Compound & Space group & System & Theory & Calculated bandgap [eV] \\
\hline
C10H8Br2F2N2Pd & P-1 & at 1 GPa & rev-vdW-DF2 & 2.23 \\
SrCd2As2 & P-3m1 & -0.8% uniaxial strain along [0001] & HSE06@PBE & 0.81 \\
Hf3Nb3Ru4Ir2 & P4/mmm & on the lattice of Hf3Zr3Ru4Ir2 & HSEsol & 0.00 \\
MoAu3 & R-3m & - & AM05 & 0.00 \\
HfPd6Sn & P4/mmm & - & r2SCAN & 0.00 \\
Mo4ReS9Te & Cm & -1.6% biaxial strain in the (001) plane & rVV10 & 0.00 \\
CsAlSe2O8 & P-3m1 & at 8 GPa & r2SCAN & 4.11 \\
selenium disulfide (SeS2) & R-3m & - & optPBE-vdW & 0.62 \\
half-Heusler TiPtGe & - & +2.4% biaxial strain in the (110) plane, other dimensions held & B3PW91 & 1.88 \\
Rb2WBr6 & Fm-3m & - & HSE06+SOC & 0.00 \\
CoNb & Pm-3m & - & r2SCAN & 0.00 \\
La3YLu2O9 & P3m1 & - & r2SCAN & 4.13 \\
C10H24N2NiO6 & C2 & at 1 GPa & HSE06 & 5.56 \\
Fe4ZnGa3 & R-3m & -2.4% uniaxial strain along [1-100] & HSE06 & 0.00 \\
Cs3Rb3Bi2 & P3m1 & +1.6% biaxial strain in the (0001) plane & vdW-DF3-opt1 & 0.00 \\
Sc2GeO5 & C2/c & -2% uniaxial strain along [010] & r²SCAN+rVV10 & 4.98 \\